Formula & Symmetry & Case & Functional & Result \\
\hline
(11$\bar{2}$0) δ-Pd$_2$Al$_3$ surface & - & 6.3 Å thick & r2SCAN+D3(BJ) & γ$_{surf}$ 1.8 J m⁻² \\
Cu$_{13}$Zn$_3$ & P$\bar{6}$m2 & Ga atom occupying a Zn lattice site (site 1 of 2), 1 out of 9 & HSEsol & density of states within about 0.4 eV of the Fermi energy 0.219 states/eV per atom \\
KMnF$_4$ & P2$_1$/c & neutral O interstitial defect, 24-site supercell & LDA & total spin magnetic moment of the cell 16 μ_B; largest atomic spin magnetic moment 3.601 μ_B \\
UOSe & P4/nmm & - & PBEsol+SOC & net magnetic moment μ 0.5 μB/atom \\